* Y₃ZrP₄ (#65): DFT (r2SCAN) Y-4d N(EF) per eV per Y atom 0.22, Zr-4d N(EF) per eV per Zr atom 0.55, P-3p N(EF) per eV per P atom 0.082
* Sc5Au4Zn (P4/mmm): DFT (r2SCAN) Sc-3d N(EF) per eV per Sc atom 0.79, Au-5d N(EF) per eV per Au atom 0.090, Zn-3d N(EF) per eV per Zn atom 0.013
* Ga₄Bi₃As (#215): r²SCAN+rVV10 Ga-4s N(EF) per eV per Ga atom 0.004, Ga-4p N(EF) per eV per Ga atom 0.014, Bi-6s N(EF) per eV per Bi atom 0.00, Bi-6p N(EF) per eV per Bi atom 0.048, As-4s N(EF) per eV per As atom 0.008, As-4p N(EF) per eV per As atom 0.030
* YNiB₄ (#139): DFT (r2SCAN) Y-4d N(EF) per eV per Y atom 0.42, Ni-3d N(EF) per eV per Ni atom 0.63, B-2p N(EF) per eV per B atom 0.14
* Fe₄GaSb₁₂ (#204): DFT (r2SCAN) Fe-3d N(EF) per eV per Fe atom 0.45, Ga-4s N(EF) per eV per Ga atom 0.038, Ga-4p N(EF) per eV per Ga atom 0.30, Sb-5s N(EF) per eV per Sb atom 0.020, Sb-5p N(EF) per eV per Sb atom 0.13
* Cs₂Tl₃Sb (#15): DFT (r2SCAN) Tl-6s N(EF) per eV per Tl atom 0.029, Tl-6p N(EF) per eV per Tl atom 0.41, Sb-5s N(EF) per eV per Sb atom 0.011, Sb-5p N(EF) per eV per Sb atom 0.70
* Y₈SiTe₃Se₃ (#166): r²SCAN+rVV10 Y-4d N(EF) per eV per Y atom 0.73, Si-3p N(EF) per eV per Si atom 0.058, Te-5s N(EF) per eV per Te atom 0.005, Te-5p N(EF) per eV per Te atom 0.083, Se-4p N(EF) per eV per Se atom 0.055
* ZrFePt₆ (#123): DFT (r2SCAN) Zr-4d N(EF) per eV per Zr atom 0.13, Fe-3d N(EF) per eV per Fe atom 0.38, Pt-5d N(EF) per eV per Pt atom 0.52
* SrMgRu₂Ge₂ (#99): DFT (r2SCAN) Sr-4d N(EF) per eV per Sr atom 0.24, Ru-4d N(EF) per eV per Ru atom 0.52, Ge-4s N(EF) per eV per Ge atom 0.032, Ge-4p N(EF) per eV per Ge atom 0.29
* ErZn3 (Pnma): DFT (r2SCAN) Er-5d N(EF) per eV per Er atom 0.92, Zn-3d N(EF) per eV per Zn atom 0.010
* Fe₁₅Ni (#221): DFT (r2SCAN) Fe-3d N(EF) per eV per Fe atom 0.55, Ni-3d N(EF) per eV per Ni atom 0.21
* Ag₄AuZn (#38): DFT (r2SCAN) Ag-4d N(EF) per eV per Ag atom 0.042, Au-5d N(EF) per eV per Au atom 0.070, Zn-3d N(EF) per eV per Zn atom 0.005
* RhPtSi (#216): DFT (r2SCAN) Rh-4d N(EF) per eV per Rh atom 0.42, Pt-5d N(EF) per eV per Pt atom 0.20, Si-3p N(EF) per eV per Si atom 0.17
* ordered Sr₀.₅Ca₀.₅Al (#38): DFT (r2SCAN) Sr-4d N(EF) per eV per Sr atom 0.49, Ca-3d N(EF) per eV per Ca atom 0.43, Al-3p N(EF) per eV per Al atom 0.71
* BiInS2 (P21/m): r²SCAN+rVV10 Bi-6s N(EF) per eV per Bi atom 0.00, Bi-6p N(EF) per eV per Bi atom 0.033, In-5s N(EF) per eV per In atom 0.00, In-5p N(EF) per eV per In atom 0.00, S-3p N(EF) per eV per S atom 0.003
* SrNi₄Ge₂ (#140): DFT (r2SCAN) Sr-4d N(EF) per eV per Sr atom 0.29, Ni-3d N(EF) per eV per Ni atom 0.66, Ge-4s N(EF) per eV per Ge atom 0.048, Ge-4p N(EF) per eV per Ge atom 0.38
* Zr2CuIn (P4/mmm): DFT (r2SCAN) Zr-4d N(EF) per eV per Zr atom 0.94, Cu-3d N(EF) per eV per Cu atom 0.11, In-5s N(EF) per eV per In atom 0.008, In-5p N(EF) per eV per In atom 0.13
* La₃CuAl₃Sn₂ (#189): DFT (r2SCAN) La-5d N(EF) per eV per La atom 0.64, La-4f N(EF) per eV per La atom 0.072, Cu-3d N(EF) per eV per Cu atom 0.16, Al-3p N(EF) per eV per Al atom 0.24, Sn-5s N(EF) per eV per Sn atom 0.013, Sn-5p N(EF) per eV per Sn atom 0.33
* Sr₂Pt₃ (#64): DFT (r2SCAN) Sr-4d N(EF) per eV per Sr atom 0.16, Pt-5d N(EF) per eV per Pt atom 0.20
* Mn₂CuZn₉ (#2): DFT (r2SCAN) Mn-3d N(EF) per eV per Mn atom 0.79, Cu-3d N(EF) per eV per Cu atom 0.092, Zn-3d N(EF) per eV per Zn atom 0.009
* BaMg₂IrGe (#123): DFT (r2SCAN) Ba-5d N(EF) per eV per Ba atom 1.06, Ir-5d N(EF) per eV per Ir atom 0.44, Ge-4s N(EF) per eV per Ge atom 0.006, Ge-4p N(EF) per eV per Ge atom 0.28
* YZr₂Ga₄ (#139): DFT (r2SCAN) Y-4d N(EF) per eV per Y atom 0.93, Zr-4d N(EF) per eV per Zr atom 1.40, Ga-4s N(EF) per eV per Ga atom 0.017, Ga-4p N(EF) per eV per Ga atom 0.26
* HfCoNiSn (#216): DFT (r2SCAN) Hf-5d N(EF) per eV per Hf atom 0.36, Co-3d N(EF) per eV per Co atom 0.50, Ni-3d N(EF) per eV per Ni atom 0.49, Sn-5s N(EF) per eV per Sn atom 0.013, Sn-5p N(EF) per eV per Sn atom 0.12
* Cu₄AuZn₈ (#139): DFT (r2SCAN) Cu-3d N(EF) per eV per Cu atom 0.047, Au-5d N(EF) per eV per Au atom 0.041, Zn-3d N(EF) per eV per Zn atom 0.004